Simulation summary

A Ga atom (neighbours O at 1.83, 1.85, 1.89 and 1.97 Å; nearest metal Ga at 2.99 Å; 4.15 Å from the defect) at an O vacancy holding one H (charge 0; as H on metal; the missing O was bonded to 1 In and 2 Ga; nearest metals Ga at 1.9 Å, In at 2.2 Å, Ga at 2.3 Å, Ga at 3.1 Å and Ga at 3.5 Å) in amorphous In-Ga oxide (In:Ga = 1:5) was studied in LAK on r2SCAN geometries (remark: not checked against measurements; a learned potential made the glass; the isotropic part lacks core polarization; this form is never the stable one in HSE06), where its Ga-69 isotropic HFCC equals 442 MHz, its principal value of A(⁶⁹Ga) with the smallest magnitude equals 418 MHz, its principal ⁶⁹Ga HFCC (middle in magnitude) equals 419 MHz and its principal value of A(⁶⁹Ga) with the largest magnitude equals 490 MHz.
Within r2SCAN meta-GGA, a Ga atom (neighbours O at 1.84, 1.84, 1.88 and 1.90 Å; nearest metal In at 3.08 Å; 6.63 Å from the defect) at an O vacancy holding one H (charge 0; as H on metal; the missing O was bonded to 2 Ga and 1 Zn; nearest metals Ga at 1.5 Å, Zn at 2.0 Å, In at 3.0 Å, Zn at 3.2 Å and Zn at 3.3 Å) in amorphous phase of In-Ga-Zn-O with 1:1:2 cation stoichiometry (remark: not checked against measurements; a learned potential made the glass; this method's Ga and In couplings were 30 to 70% too small in two measured radicals; the isotropic part lacks core polarization; this form is never the stable one in HSE06) is found to have a Ga-69 isotropic HFCC of 155 MHz, a principal value of A(⁶⁹Ga) with the smallest magnitude of 151 MHz, a principal ⁶⁹Ga HFCC (middle in magnitude) of 151 MHz and a principal value of A(⁶⁹Ga) with the largest magnitude of 165 MHz.
Within r2SCAN meta-GGA, a Ga atom (neighbours O at 1.83, 1.84 and 1.89 Å; H at 1.63 Å; nearest metal In at 2.94 Å; 1.63 Å from the defect) at an O vacancy holding one H (charge 0; as H on metal; the missing O was bonded to 2 In and 1 Ga; nearest metals Ga at 2.0 Å, In at 2.1 Å, In at 2.2 Å, In at 3.2 Å and Zn at 3.3 Å) in amorphous phase of In-Ga-Zn-O with 1:2:1 cation stoichiometry (remark: not checked against measurements; a learned potential made the glass; it may ionize in a larger cell; this method's Ga and In couplings were 30 to 70% too small in two measured radicals; the isotropic part lacks core polarization; this form is never the stable one in HSE06) is found to have a Ga-69 isotropic HFCC of 404 MHz, a principal value of A(⁶⁹Ga) with the smallest magnitude of 383 MHz, a principal ⁶⁹Ga HFCC (middle in magnitude) of 385 MHz and a principal value of A(⁶⁹Ga) with the largest magnitude of 443 MHz.
A Ga atom (neighbours O at 1.84, 1.84 and 1.89 Å; H at 1.60 Å; nearest metal Ga at 3.07 Å; 1.6 Å from the defect) at an O vacancy holding one H (charge 0; as H on metal; the missing O was bonded to 1 In, 1 Ga and 1 Zn; nearest metals Ga at 1.7 Å, Zn at 2.2 Å, In at 2.3 Å, Ga at 2.8 Å and Ga at 3.3 Å) in amorphous InGaZnO4 of low density (5.53 g/cm³) was studied in r2SCAN meta-GGA (remark: not checked against measurements; a learned potential made the glass; it may ionize in a larger cell; this method's Ga and In couplings were 30 to 70% too small in two measured radicals; the isotropic part lacks core polarization; this form is never the stable one in HSE06), where its Ga-69 isotropic HFCC equals 273 MHz, its principal value of A(⁶⁹Ga) with the smallest magnitude equals 260 MHz, its principal ⁶⁹Ga HFCC (middle in magnitude) equals 260 MHz and its principal value of A(⁶⁹Ga) with the largest magnitude equals 298 MHz.